Calculated properties

δ′-NbN (P63/mmc), ε_biax = -1% in the (0001) plane
functional: r2SCAN
resistivity ρ at 300 K: 17.9 μΩ cm
lab value: unstrained NbN (phase not stated): resistivity 60 μΩ cm (300 K, nitrided powder)

Zr2HfCN2 (P3m1)
functional: r2SCAN
resistivity ρ at 300 K: 16.0 μΩ cm

rock-salt LaTe (Fm-3m), at 4.5 GPa
functional: r2SCAN
resistivity ρ at 300 K: 23.5 μΩ cm
lab value: LaTe (NaCl type, Fm-3m) at ambient pressure: resistivity 50 μΩ cm

V (Im-3m), +0.5% uniaxial strain along [001]
functional: PBEsol
resistivity ρ at 300 K: 23.9 μΩ cm
lab value: unstrained V (bcc, Im-3m): resistivity 20 μΩ cm (300 K)

B2 AlIr
functional: PBEsol
resistivity ρ at 300 K: 3.4 μΩ cm

NiAs-type RhTe
functional: r2SCAN
resistivity ρ at 300 K: 25.3 μΩ cm

NbWCSi (P3m1)
functional: PBEsol
remark: doubtful
resistivity ρ at 300 K: 74.8 μΩ cm

Zr2CN (P4/nmm), superlattice with 2/2 periodicity
functional: PBEsol
resistivity ρ at 300 K: 13.5 μΩ cm

Ir3LaB2 (P6/mmm)
functional: r2SCAN
resistivity ρ at 300 K: 58.3 μΩ cm

NbTaW2 (P4/mmm)
functional: PBEsol
resistivity ρ at 300 K: 4.7 μΩ cm

Ir2AgTi (P4/mmm), lattice parameters set to TiAgAl2 values
functional: PBEsol
resistivity ρ at 300 K: 47.5 μΩ cm

CsCl-type AgLi
functional: PBEsol
resistivity ρ at 300 K: 7.4 μΩ cm

WC-type MoP, +1.5% [1-100] uniaxial strain
functional: PBEsol
resistivity ρ at 300 K: 10.5 μΩ cm

rock-salt YSe
functional: PBEsol
remark: doubtful
resistivity ρ at 300 K: 30.1 μΩ cm

TaN (P63/mmc)
functional: r2SCAN
resistivity ρ at 300 K: 25.6 μΩ cm
lab value: TaN (phase not stated): resistivity 135 μΩ cm (298 K)

hcp Tc (P63/mmc)
functional: PBEsol
resistivity ρ at 300 K: 13.7 μΩ cm
lab value: resistivity 18.5 μΩ cm (hcp, 298 K)